Calculated properties

With rev-vdW-DF2, we obtain for the band of the scissor of NH2 bonded to Si (3 modes per cell) at the reacting site after the step N-H* + MoO2Cl2 → N-MoO2Cl* + HCl on NH2/H-terminated Si(100)-(2×1) (one of each per dimer, all NH2 on the same side of the dimer row) (supercell cross-section 1.2 nm²) (remark: the product may have lower forms) a harmonic wavenumber (intensity-weighted mean) of 1519 cm-1. Calculations on a loss peak (mostly the O-H stretch of OH bonded to Hf) in the infrared difference spectrum (after less before, reacting groups only, field normal to the surface, 20 cm-1 line width) of the step O-H* + MoO2Cl2 → O-MoO2Cl* + HCl on hydroxylated monoclinic HfO2(-111), with 2.3 terminal OH and 2.3 bridging OH per nm² (1.3 nm² cell) with r2SCAN+rVV10 (remark: such values missed their lab check in r2SCAN+rVV10; the product may have lower forms) yield a harmonic wavenumber of 3809 cm-1. Calculations on the band of the scissor of NH2 bonded to Si (one mode per cell) at the reacting site after the step N-H* + Hf(NEtMe)4 → N-Hf(NEtMe)3* + HNEtMe on NH2-terminated α-cristobalite SiO2(101) (4.9 NH2/nm²) (supercell cross-section 1.6 nm²) with rev-vdW-DF2 (remark: such values missed their lab check in r2SCAN+rVV10; one of several forms of this termination; the product may have lower forms) yield a harmonic wavenumber of 1524 cm-1. Calculations on the band of the symmetric Si-C stretch of CH3 bonded to Si (mixed with the skeletal bend at Si bonded to two C, N and O; one mode per cell) at the reacting site after the step O-H* + SiMe2(NMe2)2 → O-SiMe2(NMe2)* + HNMe2 on hydroxylated α-Al2O3(0001) (15.3 bridging OH/nm²) (supercell cross-section 1.4 nm²) with DFT-PBEsol (remark: such values missed their lab check in r2SCAN+rVV10; the product may have lower forms) yield a harmonic wavenumber of 666 cm-1. Calculations on a gain peak (mostly the Mo-N stretch of N bonded to Mo and Si) in the infrared difference spectrum (after less before, reacting groups only, field normal to the surface, 20 cm-1 line width) of the step N-H* + MoCl5 → N-MoCl4* + HCl on β-Si3N4(0001) surface terminated with 6.0 NH2 and 6.0 NH per nm² (supercell cross-section 1.5 nm²) with r2SCAN+rVV10 (remark: such values missed their lab check in r2SCAN+rVV10; the product may have lower forms) yield a harmonic wavenumber of 1087 cm-1.